Relaxed structures from a DFT study of an N vacancy near the interface of Al2O3 on Al0.25Ga0.75N(0001)

They can include metastable forms and reference structures, such as a clean host or a free molecule. Learned potentials proposed many of the starting structures, and made any amorphous part.

A reaction's end (Al71Ga56H6N74O79, charge +1), relaxed in r2SCAN:
286
Lattice="11.4785 0 0 -0.4415 11.47 0 -0.3357 -0.4538 23.5157" pbc="T T T"
N 3.489 0.885 0.017
N 5.579 3.181 0.026
N 0.797 10.084 0.048
N 8.711 2.398 0.135
N 2.526 4 0.125
N 10.94 4.804 0.095
N 7.839 5.498 0.067
N 0.351 1.683 0.195
N 4.711 6.293 0.197
N 6.918 8.592 0.185
N 3.949 9.324 0.247
N 6.538 0.158 0.3
N 1.733 7.085 0.272
N 10.037 7.847 0.327
N 9.106 10.919 0.32
Al 5.187 1.459 0.695
Ga 2.18 2.178 0.702
Ga 10.458 3.019 0.71
Ga 7.346 3.722 0.674
Ga 4.329 4.468 0.745
Ga 2.561 10.609 0.731
Ga 1.207 5.263 0.778
Ga 9.565 6.005 0.801
Ga 6.536 6.765 0.775
Al 3.485 7.572 0.838
Ga 0.35 8.351 0.846
Ga 10.948 11.326 0.775
Al 8.28 0.72 0.866
Ga 8.661 9.091 0.894
Al 5.663 9.835 0.852
N 5.193 1.396 2.637
N 2.146 2.166 2.719
N 10.487 2.989 2.666
N 7.391 3.731 2.682
N 4.323 4.495 2.712
N 1.225 5.315 2.741
N 6.518 6.8 2.736
N 3.393 7.555 2.732
N 5.655 9.893 2.744
N 2.546 10.649 2.693
N 10.936 11.352 2.722
N 8.239 0.684 2.751
N 9.606 6.018 2.761
N 0.389 8.309 2.794
N 8.716 9.088 2.815
Al 3.483 0.898 3.245
Ga 0.297 1.689 3.25
Al 6.506 0.182 3.329
Ga 8.72 2.479 3.342
Ga 5.638 3.193 3.305
Ga 2.552 4.018 3.269
Ga 4.752 6.288 3.348
Ga 3.866 9.358 3.341
Ga 10.939 4.751 3.366
Ga 7.827 5.505 3.352
Al 1.676 7.05 3.372
Ga 10.064 7.809 3.377
Ga 6.945 8.579 3.401
Ga 0.806 10.116 3.384
Ga 9.151 10.885 3.379
N 6.52 0.179 5.237
N 3.462 0.87 5.158
N 0.255 1.724 5.216
N 8.779 2.477 5.311
N 5.644 3.215 5.271
N 2.547 3.987 5.271
N 10.927 4.703 5.336
N 7.811 5.546 5.311
N 4.789 6.309 5.312
N 1.662 7.027 5.277
N 10.035 7.84 5.334
N 3.833 9.387 5.301
N 0.825 10.137 5.342
N 9.161 10.836 5.341
Ga 2.097 2.163 5.425
N 6.983 8.561 5.357
Ga 11.364 -0.086 5.945
Ga 8.279 0.681 5.923
Ga 5.188 1.435 5.895
Al 10.498 2.961 5.931
Ga 7.416 3.738 5.912
Ga 4.33 4.503 5.892
Ga 9.605 6.028 5.919
Al 6.528 6.805 5.908
Ga 3.427 7.58 5.917
Ga 0.346 8.328 5.936
Al 8.728 9.081 5.928
Ga 5.63 9.867 5.914
Al 2.557 10.638 5.926
Ga 1.213 5.25 5.954
H 1.684 0.799 6.77
H 1.875 1.385 7.267
N 4.271 4.491 7.834
N 6.535 6.805 7.798
N 8.752 9.089 7.827
N 2.578 10.661 7.847
N -0.08 -0.05 7.933
N 8.28 0.706 7.887
N 5.154 1.458 7.852
N 10.521 2.89 7.86
N 7.447 3.703 7.869
N 1.269 5.186 7.932
N 9.631 6.006 7.865
N 3.432 7.634 7.872
N 0.357 8.317 7.889
N 5.584 9.879 7.865
Ga 4.761 6.31 8.421
Ga 6.958 8.615 8.446
Ga 6.496 0.191 8.512
Al 8.738 2.447 8.47
Ga 5.641 3.241 8.451
Al 2.607 3.968 8.541
Ga 10.915 4.717 8.523
Ga 7.847 5.528 8.474
Ga 1.687 7.049 8.514
Ga 10.063 7.791 8.513
Al 3.855 9.396 8.484
Ga 9.167 10.865 8.515
Ga 3.408 0.991 8.607
Ga 0.818 10.099 8.553
Al 0.199 1.644 8.676
N 4.77 6.278 10.338
N 8.784 2.467 10.353
N 5.609 3.271 10.386
N 2.66 3.984 10.431
N 7.816 5.538 10.422
N 6.936 8.698 10.379
N 3.854 9.415 10.379
N 6.461 0.208 10.473
N 10.879 4.694 10.49
N 1.695 7.028 10.483
N 10.064 7.759 10.459
N 0.85 10.047 10.516
N 9.21 10.878 10.458
N 3.38 0.89 10.555
N 0.288 1.676 10.562
Ga 7.411 3.72 10.932
Ga 1.234 5.208 10.915
Al 4.399 4.568 11.011
Ga 6.505 6.865 10.969
Ga 3.498 7.597 10.987
Ga 8.743 9.099 11.016
Al 5.596 9.907 11.004
Ga 8.28 0.683 11.08
Ga 5.144 1.521 11.075
Ga 2.089 2.232 11.113
Al 10.443 2.946 11.094
Al 2.554 10.587 11.146
Ga -0.072 -0.211 11.229
Ga 9.54 6.014 11.189
Ga 0.34 8.253 11.159
H 8.314 0.69 12.612
O 1.169 5 12.736
O 6.604 7.342 12.732
O 5.338 9.905 12.742
O 7.342 3.367 12.761
O 4.76 4.774 12.761
O 3.876 7.474 12.787
O 9.072 8.954 12.834
O 4.739 2.04 12.875
O 10.401 2.988 12.902
O 2.588 10.768 12.936
O 1.869 2.439 13.016
O 9.01 6.102 13.017
O -0.246 10.718 13.014
O 0.239 7.874 13.055
Al 5.699 3.4 13.649
Al 8.161 7.64 13.572
Al 0.507 3.586 13.702
Al 5.328 8.288 13.711
Al 8.752 2.851 13.78
Al 3.993 6.031 13.82
Al 0.843 6.38 13.805
Al 4.171 10.729 13.852
Al 3.318 2.182 14.015
Al 10.575 9.18 13.976
Al 1.145 11.153 14.212
O 8.691 1.272 14.634
O -0.355 5.337 14.604
O 2.412 6.173 14.67
O 5.549 0.402 14.827
Al 9.342 5.698 14.811
O 6.972 8.559 14.765
O 4.151 3.563 14.854
O 5.111 6.772 14.927
O 4.25 9.299 14.88
O 3.1 0.696 15.01
O 9.619 7.597 14.993
O 0.442 0.801 15.076
O 6.702 2.914 15.095
O 9.038 3.949 15.08
O 0.751 9.642 15.134
O 9.475 10.19 15.134
Al 10.17 0.443 15.276
O 0.876 3.357 15.426
Al 7.048 1.083 15.452
O 7.532 5.851 15.525
Al 8.001 9.547 15.862
Al 6.517 7.231 16.024
Al 7.503 4.142 16.199
Al 4.515 0.76 16.367
Al -0.11 4.744 16.35
Al 2.358 6.359 16.439
O 7.265 11.014 16.428
Al 0.556 1.931 16.569
Al 4.351 3.876 16.6
Al 4.036 9.033 16.571
O 10.311 1.286 16.795
O 9.751 5.693 16.828
O 2.521 8.105 16.751
Al 0.994 9.115 16.787
O 0.736 6.159 16.88
Al 9.657 7.475 16.918
O 6.149 1.349 17.049
O 7.993 8.165 16.989
O 3.813 2.277 17.132
O 5.932 4.435 17.235
O 5.316 7.947 17.231
O 3.265 5.121 17.306
O 10.809 8.783 17.309
O 3.954 10.666 17.306
O -0.208 3.416 17.566
O 8.487 3.709 17.684
Al 7.157 0.3 17.95
O 1.516 1.332 18.007
Al 9.608 2.391 17.965
O 1.574 9.814 18.371
Al 9.077 5.254 18.57
O 8.482 1.117 18.665
Al 3.256 2.236 18.809
O 9.728 7.119 18.873
Al 5.069 7.582 18.951
Al 10.273 9.211 18.982
Al 1.518 -0.081 19.108
Al 5.887 4.551 19.059
O 5.897 10.709 19.098
O 2.101 3.595 19.222
O 8.677 10.024 19.209
Al 4.083 10.574 19.221
O -0.634 10.925 19.185
Al 0.277 3.36 19.346
Al 2.921 5.223 19.25
O 4.644 5.921 19.32
O 3.746 8.734 19.271
O 1.684 6.565 19.361
O 3.399 0.531 19.48
O 10.556 2.062 19.492
O 4.779 3.195 19.526
O 10.638 4.841 19.521
Al 1.949 8.368 19.525
Al 9.844 0.392 19.566
O 7.523 5.135 19.578
Al -0.179 6.58 19.699
Al 7.104 9.601 19.72
O 6.502 8.005 19.805
O 0.121 8.436 19.956
O 1.578 -0.343 21.024
O 6.697 1.979 21.205
O 0.539 3.518 21.228
O 3.032 5.042 21.181
O 3.982 10.533 21.197
O 9.286 0.525 21.291
O 2.048 8.585 21.346
O 3.397 2.205 21.434
Al 5.217 2.849 21.401
O 5.787 4.673 21.418
Al 3.179 0.378 21.539
O 8.918 3.764 21.466
Al 7.582 5.047 21.508
O 10.822 6.298 21.463
O 7.22 9.675 21.493
O 8.016 6.84 21.609
O 4.822 7.557 21.594
O 10.01 9.196 21.614
Al 0.468 9.512 21.614
Al 8.317 2.032 21.75
Al 2.231 3.555 21.749
Al 10.579 4.47 21.684
Al 4.464 5.813 21.84
Al 6.621 7.989 21.75
Al 3.671 8.919 21.895
Al 9.624 7.46 22.013
Al 8.734 10.391 22.016
H 0.019 1.208 22.687
H 6.238 -0.326 22.79
H 1.364 6.663 22.766

A reaction's end (Al71Ga56H6N74O79, charge +1), relaxed in r2SCAN:
286
Lattice="11.4785 0 0 -0.4415 11.47 0 -0.3357 -0.4538 23.5157" pbc="T T T"
N 3.479 0.883 0.019
N 5.564 3.176 0.044
N 8.703 2.396 0.141
N 2.517 3.997 0.126
N 10.937 4.798 0.105
N 7.832 5.494 0.068
N 0.794 10.082 0.057
N 0.34 1.678 0.191
N 4.7 6.288 0.208
N 6.907 8.59 0.187
N 6.519 0.16 0.315
N 1.725 7.076 0.282
N 10.031 7.842 0.329
N 3.935 9.324 0.257
N 9.096 10.917 0.323
Al 5.162 1.457 0.722
Ga 2.168 2.175 0.71
Ga 10.453 3.011 0.721
Ga 7.334 3.719 0.678
Ga 4.31 4.462 0.764
Ga 1.206 5.251 0.797
Ga 9.559 5.999 0.803
Ga 6.528 6.761 0.777
Al 3.475 7.571 0.846
Ga 0.345 8.347 0.849
Ga 2.554 10.618 0.753
Ga 10.941 11.324 0.781
Al 8.267 0.716 0.867
Ga 8.653 9.087 0.892
Al 5.652 9.832 0.858
N 5.154 1.391 2.675
N 2.127 2.161 2.701
N 10.482 2.977 2.675
N 7.376 3.727 2.684
N 4.296 4.487 2.734
N 6.507 6.793 2.738
N 3.383 7.557 2.74
N 5.643 9.888 2.748
N 2.538 10.664 2.723
N 10.927 11.345 2.724
N 8.222 0.678 2.75
N 1.225 5.298 2.761
N 9.599 6.01 2.763
N 0.383 8.299 2.797
N 8.707 9.08 2.812
Al 6.486 0.179 3.331
Al 3.428 0.926 3.315
Ga 0.309 1.681 3.274
Ga 8.709 2.473 3.333
Ga 5.623 3.192 3.313
Ga 2.531 3.972 3.326
Ga 7.819 5.5 3.35
Ga 4.739 6.282 3.348
Ga 3.855 9.362 3.348
Ga 10.934 4.742 3.366
Al 1.67 7.038 3.376
Ga 10.056 7.802 3.374
Ga 6.935 8.574 3.397
Ga 0.795 10.108 3.386
Ga 9.14 10.881 3.371
N 6.503 0.176 5.236
N 0.216 1.691 5.217
N 3.383 0.904 5.261
N 8.751 2.473 5.298
N 5.631 3.214 5.28
N 2.527 3.948 5.319
N 10.923 4.697 5.338
N 7.807 5.543 5.31
N 4.785 6.311 5.312
N 1.66 7.019 5.284
N 10.031 7.833 5.332
N 3.824 9.393 5.311
N 0.82 10.124 5.345
N 9.144 10.823 5.33
N 6.975 8.558 5.353
Ga 1.991 2.153 5.757
Ga 11.356 -0.106 5.923
Ga 8.272 0.675 5.908
Ga 5.174 1.434 5.895
Al 10.466 2.953 5.91
Ga 7.403 3.737 5.908
Ga 4.317 4.505 5.885
Ga 9.603 6.021 5.914
Al 6.527 6.804 5.902
Ga 3.424 7.581 5.913
Ga 0.342 8.319 5.931
Al 8.722 9.073 5.919
Ga 5.626 9.865 5.912
Al 2.54 10.641 5.93
Ga 1.215 5.239 5.954
H 1.438 2.016 7.387
N 5.248 1.446 7.848
N 10.46 2.913 7.833
N 4.342 4.547 7.83
N 6.565 6.82 7.793
N 8.759 9.081 7.819
N 2.576 10.673 7.846
N -0.082 -0.098 7.894
N 8.311 0.701 7.876
N 7.449 3.713 7.866
N 1.292 5.172 7.944
N 9.646 6.008 7.862
N 3.439 7.639 7.873
N 0.368 8.313 7.886
N 5.594 9.877 7.867
Ga 4.805 6.348 8.42
Ga 6.976 8.618 8.444
Ga 6.555 0.177 8.51
Al 0.146 1.625 8.518
H 2.913 2.425 8.454
Al 8.725 2.454 8.46
Ga 5.661 3.249 8.451
Ga 10.92 4.711 8.514
Ga 7.863 5.53 8.469
Ga 1.693 7.057 8.517
Ga 10.072 7.79 8.509
Al 3.869 9.388 8.481
Ga 0.818 10.098 8.545
Ga 9.179 10.849 8.497
Ga 3.589 0.886 8.621
Al 2.72 4.121 8.591
N 8.797 2.469 10.344
N 4.792 6.294 10.339
N 0.342 1.702 10.43
N 5.622 3.278 10.387
N 7.83 5.542 10.418
N 6.957 8.707 10.378
N 3.871 9.422 10.375
N 9.236 10.887 10.443
N 6.486 0.21 10.476
N 3.408 0.881 10.545
N 2.685 4.027 10.457
N 10.894 4.703 10.481
N 1.709 7.04 10.485
N 10.078 7.764 10.456
N 0.871 10.049 10.504
Ga 7.43 3.723 10.931
Ga 1.238 5.226 10.925
Al 10.477 2.941 11.045
Al 4.432 4.586 11.028
Ga 6.529 6.875 10.972
Ga 3.514 7.603 10.99
Ga 8.764 9.109 11.014
Al 5.615 9.911 11.005
Ga 8.306 0.687 11.076
Ga 5.172 1.527 11.084
Ga 2.118 2.246 11.076
Al 2.569 10.586 11.149
Ga -0.041 -0.193 11.188
Ga 9.553 6.017 11.186
Ga 0.35 8.261 11.159
H 8.354 0.689 12.607
O 1.175 5.006 12.741
O 6.621 7.35 12.733
O 5.351 9.908 12.74
O 7.352 3.355 12.757
O 4.789 4.788 12.771
O 3.889 7.478 12.788
O 9.088 8.961 12.83
O 4.744 2.05 12.871
O 10.425 2.968 12.864
O 2.601 10.769 12.934
O 1.875 2.433 12.981
O 9.019 6.105 13.011
O -0.229 10.738 12.987
O 0.249 7.88 13.054
Al 8.178 7.648 13.574
Al 5.708 3.404 13.653
Al 0.515 3.582 13.687
Al 5.343 8.29 13.714
Al 8.776 2.842 13.756
Al 4.002 6.037 13.826
Al 0.845 6.384 13.812
Al 4.182 10.727 13.85
Al 3.317 2.19 14.006
Al 10.588 9.196 13.966
Al 1.15 11.167 14.204
O 8.691 1.275 14.626
O -0.355 5.333 14.597
O 2.418 6.18 14.668
O 5.547 0.408 14.823
O 4.145 3.571 14.847
Al 9.343 5.695 14.807
O 6.982 8.563 14.764
O 5.121 6.778 14.929
O 4.261 9.301 14.88
O 3.094 0.71 15.004
O 9.619 7.596 14.988
O 0.439 0.808 15.063
O 6.692 2.916 15.1
O 9.038 3.943 15.058
O 0.749 9.654 15.124
O 9.482 10.194 15.125
Al 10.169 0.447 15.272
O 0.885 3.355 15.411
Al 7.049 1.087 15.45
O 7.535 5.849 15.522
Al 8.01 9.549 15.86
Al 6.526 7.234 16.026
Al 7.504 4.141 16.193
Al -0.105 4.745 16.342
Al 4.513 0.764 16.366
Al 2.36 6.366 16.438
O 7.271 11.016 16.423
Al 0.56 1.932 16.562
Al 4.349 3.88 16.596
Al 4.039 9.036 16.572
O 2.521 8.113 16.741
O 10.313 1.287 16.79
O 9.753 5.687 16.818
Al 0.993 9.121 16.781
O 0.734 6.168 16.861
Al 9.662 7.471 16.915
O 6.15 1.346 17.048
O 7.998 8.165 16.985
O 3.815 2.28 17.13
O 5.932 4.436 17.232
O 5.319 7.949 17.231
O 3.262 5.124 17.302
O 10.808 8.787 17.303
O 3.951 10.67 17.303
O -0.2 3.416 17.556
O 8.489 3.707 17.674
Al 7.158 0.297 17.948
O 1.518 1.327 17.998
Al 9.609 2.389 17.96
O 1.569 9.813 18.368
Al 9.076 5.252 18.565
O 8.483 1.116 18.662
Al 3.258 2.236 18.809
O 9.726 7.115 18.863
Al 5.064 7.581 18.951
Al 10.273 9.215 18.977
Al 1.517 -0.081 19.107
Al 5.884 4.55 19.057
O 5.896 10.708 19.096
O 2.1 3.594 19.217
O 8.674 10.022 19.21
Al 4.08 10.574 19.223
O -0.637 10.927 19.182
Al 0.276 3.364 19.343
Al 2.919 5.223 19.252
O 4.641 5.92 19.315
O 3.74 8.733 19.265
O 1.679 6.564 19.355
O 3.396 0.531 19.479
O 10.557 2.063 19.486
O 4.778 3.194 19.527
O 10.637 4.842 19.509
Al 1.943 8.368 19.526
Al 9.843 0.394 19.568
O 7.521 5.128 19.577
Al -0.184 6.578 19.699
Al 7.101 9.6 19.723
O 6.494 8.005 19.809
O 0.114 8.434 19.954
O 1.574 -0.346 21.023
O 6.691 1.983 21.214
O 0.535 3.521 21.225
O 3.027 5.041 21.181
O 3.976 10.529 21.199
O 9.282 0.525 21.292
O 2.041 8.582 21.347
O 3.393 2.204 21.435
Al 5.209 2.849 21.407
O 5.78 4.673 21.424
Al 3.174 0.376 21.547
O 8.917 3.762 21.469
Al 7.577 5.045 21.511
O 10.813 6.292 21.462
O 7.217 9.674 21.496
O 8.009 6.839 21.61
O 4.812 7.555 21.6
O 10.008 9.195 21.619
Al 0.464 9.512 21.621
Al 10.577 4.466 21.698
Al 8.312 2.032 21.758
Al 2.226 3.554 21.755
Al 6.613 7.988 21.753
Al 4.456 5.81 21.852
Al 3.661 8.918 21.905
Al 9.618 7.458 22.015
Al 8.73 10.391 22.019
H 0.005 1.203 22.684
H 6.208 -0.314 22.804
H 1.355 6.646 22.777

A reaction's end (Al71Ga56H6N74O79, charge +1), relaxed in r2SCAN:
286
Lattice="11.4785 0 0 -0.4415 11.47 0 -0.3357 -0.4538 23.5157" pbc="T T T"
N 3.491 0.887 0.017
N 5.583 3.179 0.024
N 0.796 10.089 0.049
N 8.717 2.399 0.143
N 2.529 4.004 0.123
N 10.936 4.801 0.091
N 7.839 5.496 0.067
N 0.354 1.686 0.199
N 4.714 6.297 0.188
N 6.921 8.595 0.185
N 3.952 9.328 0.243
N 6.541 0.161 0.304
N 1.735 7.094 0.257
N 10.037 7.847 0.327
N 9.111 10.922 0.326
Al 5.188 1.459 0.698
Ga 2.183 2.181 0.702
Ga 10.464 3.018 0.721
Ga 7.349 3.721 0.678
Ga 4.337 4.472 0.733
Ga 2.562 10.61 0.728
Ga 1.203 5.273 0.758
Ga 9.565 6.004 0.8
Ga 6.539 6.767 0.772
Al 3.487 7.575 0.829
Ga 0.35 8.354 0.841
Ga 10.951 11.332 0.784
Al 8.283 0.721 0.874
Ga 8.664 9.094 0.897
Al 5.666 9.838 0.852
N 5.19 1.394 2.643
N 2.153 2.173 2.722
N 10.5 2.981 2.686
N 7.394 3.727 2.688
N 4.338 4.503 2.694
N 1.213 5.333 2.713
N 6.524 6.804 2.733
N 3.394 7.557 2.723
N 5.657 9.895 2.744
N 2.545 10.645 2.687
N 10.941 11.363 2.735
N 8.242 0.685 2.759
N 9.604 6.016 2.76
N 0.386 8.313 2.787
N 8.721 9.093 2.817
Al 3.478 0.891 3.245
Ga 2.554 4.049 3.226
Al 6.507 0.183 3.334
Ga 0.317 1.69 3.277
Ga 5.636 3.192 3.306
Ga 4.757 6.294 3.338
Ga 3.868 9.358 3.337
Ga 8.726 2.478 3.352
Ga 10.942 4.755 3.364
Ga 7.827 5.504 3.353
Al 1.675 7.057 3.36
Ga 10.063 7.807 3.376
Ga 6.949 8.582 3.401
Ga 0.806 10.114 3.384
Ga 9.157 10.889 3.39
N 6.52 0.18 5.243
N 3.436 0.845 5.162
N 2.543 4.051 5.182
N 0.314 1.721 5.29
N 8.793 2.475 5.32
N 5.633 3.21 5.278
N 10.928 4.701 5.334
N 7.808 5.54 5.313
N 4.798 6.325 5.303
N 1.661 7.04 5.267
N 10.031 7.835 5.332
N 3.836 9.386 5.296
N 0.823 10.127 5.338
N 9.179 10.844 5.35
Ga 2.134 2.207 5.398
N 6.989 8.566 5.357
Ga 8.284 0.679 5.93
Ga 5.175 1.42 5.908
Ga 7.414 3.73 5.917
Ga 4.324 4.529 5.868
Ga 1.214 5.262 5.927
Ga 9.602 6.022 5.918
Al 6.535 6.81 5.907
Ga 3.427 7.584 5.911
Ga 0.341 8.325 5.932
Al 8.735 9.086 5.93
Ga 5.631 9.866 5.915
Al 2.546 10.623 5.92
Ga -0.083 -0.09 5.968
Al 10.513 2.961 5.955
H 3.412 2.691 6.768
H 2.855 2.434 7.276
N 4.268 4.512 7.834
N 6.54 6.806 7.797
N 8.754 9.092 7.827
N 2.551 10.61 7.83
N -0.058 -0.057 7.928
N 8.269 0.701 7.891
N 5.094 1.433 7.873
N 10.533 2.879 7.872
N 7.436 3.686 7.874
N 1.26 5.192 7.917
N 9.623 5.994 7.865
N 3.429 7.625 7.868
N 0.343 8.301 7.884
N 5.578 9.874 7.865
Ga 4.772 6.32 8.424
Ga 6.962 8.62 8.446
Ga 6.475 0.191 8.515
Al 8.75 2.436 8.474
Ga 5.623 3.222 8.451
Ga 10.907 4.705 8.522
Ga 7.84 5.515 8.474
Ga 1.68 7.057 8.512
Ga 10.052 7.781 8.513
Al 3.853 9.381 8.482
Ga 9.179 10.875 8.51
Ga 3.305 0.906 8.615
Al 0.318 1.646 8.632
Al 2.609 4.075 8.586
Ga 0.799 10.076 8.552
N 4.77 6.278 10.34
N 8.78 2.461 10.356
N 5.601 3.265 10.385
N 2.66 3.988 10.446
N 7.811 5.53 10.422
N 6.935 8.696 10.379
N 3.849 9.41 10.377
N 6.456 0.203 10.474
N 10.877 4.689 10.49
N 1.691 7.024 10.481
N 10.058 7.751 10.458
N 0.845 10.036 10.515
N 9.213 10.876 10.453
N 3.367 0.873 10.564
N 0.292 1.67 10.551
Ga 7.407 3.71 10.93
Ga 1.22 5.211 10.928
Al 4.407 4.568 11.021
Ga 6.507 6.864 10.971
Ga 3.495 7.593 10.99
Ga 8.743 9.1 11.014
Al 5.592 9.904 11.004
Ga 8.278 0.676 11.078
Ga 5.132 1.511 11.066
Ga 2.079 2.221 11.115
Al 10.448 2.93 11.081
Ga -0.071 -0.205 11.221
Ga 9.534 6.006 11.189
Ga 0.332 8.248 11.16
Al 2.546 10.573 11.156
H 8.31 0.674 12.611
O 1.171 5 12.744
O 6.602 7.341 12.733
O 5.332 9.901 12.741
O 7.34 3.36 12.76
O 4.765 4.774 12.766
O 3.873 7.47 12.79
O 9.072 8.952 12.832
O 4.733 2.038 12.871
O 10.402 2.985 12.895
O 2.583 10.755 12.943
O 1.867 2.439 13.017
O 9.006 6.1 13.017
O -0.246 10.717 13.011
O 0.237 7.87 13.055
Al 5.699 3.394 13.648
Al 8.159 7.64 13.571
Al 0.504 3.582 13.701
Al 5.326 8.286 13.713
Al 8.756 2.849 13.774
Al 3.993 6.028 13.825
Al 0.842 6.38 13.812
Al 4.168 10.727 13.855
Al 3.316 2.181 14.015
Al 10.573 9.18 13.973
Al 1.143 11.148 14.211
O 8.691 1.272 14.63
O -0.358 5.336 14.605
O 2.411 6.172 14.674
O 5.55 0.4 14.826
Al 9.339 5.697 14.81
O 6.971 8.558 14.765
O 4.148 3.562 14.854
O 5.111 6.771 14.93
O 4.25 9.297 14.883
O 3.102 0.693 15.008
O 9.617 7.595 14.992
O 0.443 0.798 15.077
O 6.697 2.913 15.097
O 9.034 3.947 15.076
O 0.748 9.638 15.134
O 9.475 10.189 15.132
Al 10.169 0.442 15.274
O 0.872 3.355 15.425
Al 7.049 1.083 15.45
O 7.531 5.85 15.526
Al 8 9.546 15.86
Al 6.517 7.231 16.025
Al 7.502 4.14 16.198
Al -0.112 4.743 16.35
Al 4.516 0.758 16.367
Al 2.357 6.358 16.443
O 7.267 11.014 16.427
Al 0.555 1.929 16.568
Al 4.351 3.875 16.6
Al 4.035 9.031 16.574
O 10.309 1.286 16.793
O 9.75 5.691 16.828
O 2.519 8.105 16.753
Al 0.993 9.114 16.787
O 0.734 6.157 16.88
Al 9.656 7.474 16.917
O 6.15 1.348 17.049
O 7.993 8.165 16.988
O 3.813 2.276 17.131
O 5.931 4.434 17.236
O 5.316 7.945 17.233
O 3.266 5.121 17.309
O 10.809 8.783 17.309
O 3.954 10.666 17.306
O -0.209 3.415 17.567
O 8.486 3.707 17.683
Al 7.158 0.3 17.949
O 1.514 1.332 18.007
Al 9.607 2.389 17.965
O 1.573 9.814 18.371
Al 9.076 5.253 18.568
O 8.483 1.115 18.666
Al 3.259 2.236 18.809
O 9.728 7.117 18.872
Al 5.07 7.582 18.954
Al 10.273 9.212 18.982
Al 1.519 -0.081 19.108
Al 5.888 4.55 19.059
O 5.898 10.71 19.098
O 2.102 3.594 19.222
O 8.678 10.025 19.209
Al 4.084 10.576 19.221
O -0.633 10.924 19.186
Al 0.278 3.357 19.345
Al 2.921 5.223 19.25
O 4.645 5.922 19.323
O 3.746 8.734 19.271
O 1.684 6.565 19.361
O 3.398 0.532 19.479
O 10.556 2.061 19.492
O 4.782 3.193 19.526
O 10.637 4.839 19.523
Al 1.948 8.369 19.525
Al 9.844 0.391 19.567
O 7.523 5.135 19.577
Al -0.179 6.58 19.699
Al 7.105 9.604 19.721
O 6.504 8.007 19.805
O 0.12 8.436 19.957
O 1.579 -0.341 21.024
O 6.7 1.975 21.208
O 0.539 3.516 21.227
O 3.032 5.043 21.179
O 3.984 10.536 21.195
O 9.289 0.525 21.294
O 2.048 8.589 21.346
O 3.4 2.205 21.434
Al 5.221 2.846 21.402
O 5.789 4.67 21.416
Al 3.181 0.379 21.538
O 8.916 3.761 21.464
Al 7.582 5.046 21.508
O 10.82 6.296 21.463
O 7.223 9.677 21.495
O 8.015 6.839 21.609
O 4.825 7.56 21.59
O 10.01 9.196 21.615
Al 0.467 9.515 21.614
Al 2.232 3.554 21.746
Al 10.577 4.467 21.679
Al 8.32 2.031 21.755
Al 4.467 5.815 21.831
Al 6.623 7.991 21.75
Al 3.673 8.922 21.892
Al 9.623 7.46 22.013
Al 8.737 10.393 22.021
H 0.019 1.211 22.692
H 6.242 -0.32 22.793
H 1.368 6.68 22.752
